Calculated properties

With r²SCAN, we obtain for W self-diffusion along the Σ3 (112)[1-10] symmetric tilt grain boundary in bcc W (remark: this method missed its lab check) a migration barrier of the W vacancy (along [1-10]) of 1.72 eV, a migration barrier of the W vacancy (along [11-1]) of 1.47 eV, a migration barrier of the W self-interstitial (along [1-10]) of 1.43 eV and a migration barrier of the W self-interstitial (along [11-1]) of 0.00 eV.